Calculated properties

| formula | symmetry | lab value | functional | remark | net moment [μB per atom] |
|---|---|---|---|---|---|
| ZrMo2 Laves phase | - | - | vdW-DF2 | - | 0.00 |
| cementite (Fe3C) | Pnma | saturation moment per atom 1.2 μB (cementite, 291 K, average per Fe atom at 18 C) | r²SCAN+rVV10 | - | 1.73 |
| FeSO4 | Pnma | - | HSEsol | in its own antiferromagnetic order | 0.00 |
| Ti4O7 | #2 | - | BEEF-vdW | in its own antiferromagnetic order | 0.00 |
| CeN | Fm-3m | - | r2SCAN | - | 0.34 |
| Ba3Gd2P4S16 | #60 | - | revPBE+D3 | in its own antiferromagnetic order | 0.00 |
| A15 Ti3Au | - | - | r²SCAN+rVV10 | in its own antiferromagnetic order | 0.00 |
| ScMn2 Laves phase | - | - | BEEF-vdW | - | 0.07 |